Calculated properties

compound; case; functional; remark; result
amorphous SiO2 with 4.1 Si-CH3 per nm²; "reaction Ru(tmm)(CO)3 → RuC7H6O3(CH3)* (in which the surface's Si-C bond parts, with what it took from the surface in brackets; Ru(tmm)(CO)3 = tricarbonyl(trimethylenemethane)ruthenium), 1.45 nm² cell, gas at 10 Pa"; transition-state theory on HSE06-D3(BJ)//r²SCAN+rVV10; "r2SCAN+rVV10 missed its lab check on sticking probabilities; may include the release of crowding strain; one patch of a glass that a learned potential made; the saddle may be that of another motion; the slab may have a lower form; with estimated vibrations"; "log10 of the net turnover frequency in s⁻¹ at 150 °C, neglecting competing reactions -34.5; log10 of the net turnover frequency in s⁻¹ at 250 °C, neglecting competing reactions -27.6; log10 of the net turnover frequency in s⁻¹ at 350 °C, neglecting competing reactions -22.8; log10 of the net turnover frequency in s⁻¹ at 450 °C, neglecting competing reactions -19.4"
amorphous HfO2 with 6.7×10¹⁴ OH/cm²; "reaction [C2H5O]* + MoCl5 → Cl* + [C2H5O]MoCl4 at a full inhibitor layer of ethanol (bound by EtOH + OH* → C2H5O* + H2O; 5.9 per nm²), less one molecule per cell,, 1.19 nm² cell, gas at 10 Pa"; transition-state theory on rev-vdW-DF2//r²SCAN+rVV10; "not checked against measurements; a structure isn't fully relaxed; from a constrained structure, not a true saddle; in the adsorbed product the ligand only bridges to the surface; its electronic state is in doubt; one patch of a glass that a learned potential made; the separated products may be too high; the top may be a constrained point on the way into the layer; with estimated vibrations"; "log10 of the net turnover frequency in s⁻¹ at 250 °C, neglecting competing reactions -2.8; log10 of the net turnover frequency in s⁻¹ at 400 °C, neglecting competing reactions -2.7; log10 of the net turnover frequency in s⁻¹ at 550 °C, neglecting competing reactions -2.5"
Ru(0001) (clean surface); "reaction [CH3S]* + Ru(EtCp)2 → EtCp* + [CH3S]Ru(EtCp) (Ru(EtCp)2 = bis(ethylcyclopentadienyl)ruthenium) at a full inhibitor layer of methanethiol (bound by MeSH → CH3S* + ½ H2; 6.3 per nm²), less one molecule per cell,, 1.57 nm² cell, gas at 10 Pa"; transition-state theory on r²SCAN+rVV10; "not checked against measurements; no saddle was found; the products lie above the transition state; with estimated vibrations"; "log10 of the net turnover frequency in s⁻¹ at 150 °C, neglecting competing reactions -43.1; log10 of the net turnover frequency in s⁻¹ at 250 °C, neglecting competing reactions -34.3; log10 of the net turnover frequency in s⁻¹ at 350 °C, neglecting competing reactions -28.3"
W(110) (clean surface); "reaction Hf(NMe2)4 → Hf(NMe2)3* + NMe2* (Hf(NMe2)4 = tetrakis(dimethylamido)hafnium) at a full inhibitor layer of HCOOH (bound by HCOOH → CHO2* + ½ H2; 7.4 per nm²), less one molecule per cell,, 1.48 nm² cell, gas at 10 Pa"; transition-state theory on rev-vdW-DF2//r²SCAN+rVV10; "not checked against measurements; the inhibitors move aside, over an unknown barrier; the product can fall back, so it assumes a further step that takes 1 s; with estimated vibrations"; "log10 of the net turnover frequency in s⁻¹ at 150 °C, neglecting competing reactions -20.4; log10 of the net turnover frequency in s⁻¹ at 250 °C, neglecting competing reactions -20.2; log10 of the net turnover frequency in s⁻¹ at 350 °C, neglecting competing reactions -20.1"
amorphous Si3N4 with surface densities of 4.3 NH2 and 4.3 NH per nm²; "reaction N-H* + MoO2Cl2 → N-MoO2Cl* + HCl at a full inhibitor layer of 1,2,4-triazole (bound by triazole + NH2* → C2H2N3* + NH3; 3.4 per nm²), less one molecule per cell,, 1.16 nm² cell, gas at 10 Pa"; transition-state theory on rev-vdW-DF2//r²SCAN+rVV10; "not checked against measurements; its edge-sharing tetrahedra may be unusually reactive; one patch of a glass that a learned potential made; the slab has a lower form; with estimated vibrations"; "log10 of the net turnover frequency in s⁻¹ at 250 °C, neglecting competing reactions -4.5; log10 of the net turnover frequency in s⁻¹ at 400 °C, neglecting competing reactions -3.7; log10 of the net turnover frequency in s⁻¹ at 550 °C, neglecting competing reactions -3.2"
bare (100) face of TiN; "reaction MoCl5 → MoCl4* + Cl* at a full inhibitor layer of acetylacetone (enol) (bound by Hacac → C5H7O2* + ½ H2; 3.4 per nm²), less one molecule per cell,, 1.78 nm² cell, gas at 10 Pa"; transition-state theory on rev-vdW-DF2//r²SCAN+rVV10; "not checked against measurements; an unconfirmed saddle; with estimated vibrations"; "log10 of the net turnover frequency in s⁻¹ at 250 °C, neglecting competing reactions 4.1; log10 of the net turnover frequency in s⁻¹ at 400 °C, neglecting competing reactions 4.1; log10 of the net turnover frequency in s⁻¹ at 550 °C, neglecting competing reactions 4.0"
amorphous Al2O3 with 7.2×10¹⁴ OH/cm²; "reaction C3H9Si* + H2 → C3H10Si + H* at a full inhibitor layer of chlorotrimethylsilane (bound by SiMe3Cl + H* → SiC3H9* + HCl; 2.7 per nm²), 1.11 nm² cell, gas at 10 Pa"; transition-state theory on HSE06-D3(BJ)//r²SCAN+rVV10; "r2SCAN+rVV10 missed its lab check on layers' densities and losses; one patch of a glass that a learned potential made; the slab has a lower form; with estimated vibrations"; "log10 of the net turnover frequency in s⁻¹ at 150 °C, neglecting competing reactions -24.9; log10 of the net turnover frequency in s⁻¹ at 250 °C, neglecting competing reactions -19.6; log10 of the net turnover frequency in s⁻¹ at 350 °C, neglecting competing reactions -16.1; log10 of the net turnover frequency in s⁻¹ at 450 °C, neglecting competing reactions -13.5"